Simulation summary

CaAuAs in P63mc was studied in r2SCAN-L, where its volume equals 22.5 Å³ per atom.